titanium(III) oxide in Ibca, No. 73 by r2SCAN+U -> total magnetic moment per atom 0.40 μ_B/atom